Calculated properties

near-interfacial nitrogen vacancy in the SiO<sub>2</sub>/GaN(1-100) system (d = 3.3 Å from interface 1 into GaN, NN: 4 Ga) was studied in DFT-r2SCAN (remark: one site in one model; shallow levels aren't counted), where its preferred charge state in the p-type limit (Fermi level at the GaN VBM) equals 3 e and its stable charge state at the CBM of GaN equals 1 e. Within DFT-r2SCAN, interstitial O near the interface of Al2O3 on GaN(0001) (5.9 Å into the GaN from interface 1, the Ga face, (0001), of GaN against Al2O3, bonded to 4 Ga at charge +2, bonded to 3 Ga + 1 N at charge 0) (remark: one site in one model; shallow levels aren't counted; includes a wider rearrangement of the stack; the defect moves or rebonds away from this site) is found to have a preferred charge state in the p-type limit (Fermi level at the GaN VBM) of 2 e and a stable charge state at the CBM of GaN of 0.00 e. a Si DB (N_3 back-bonds) with added S, Si<sub>3</sub>N<sub>4</sub> on polar GaN, near-interface (Si<sub>3</sub>N<sub>4</sub>/GaN interface #2 (N-polar, (000-1)), 1.0 Å on the amorphous Si<sub>3</sub>N<sub>4</sub> side) was studied in DFT-r2SCAN (remark: one site in one model; shallow levels aren't counted; a lower structure may be missing; the passivant also bonds to other atoms; its rebonding leaves an atom further out short of a bond), where its preferred charge state in the p-type limit (Fermi level at the GaN VBM) equals 1 e and its stable charge state at the CBM of GaN equals -1 e.